1. P63mc phase of ZnO incorporating 1.2×10²¹ Sb atoms per cm³ in place of 2.78% of its Zn atoms, neutral dopant in a 3m configuration, repeated periodically, cell clamped at the dopant-free r2SCAN lattice, SO coupling ignored: r²SCAN (remark: not checked against measurements; another form is close in energy, and other methods may prefer it) doping-induced shift of the lowest level of the split conduction band edge -1.101 eV, spectral weight (split conduction band edge, lowest level) 31 %, shift with doping of the next-to-lowest level of the split conduction band minimum (CBM) 0.460 eV, fraction of conduction-band-edge spectral weight in the second lowest of the split levels 64 %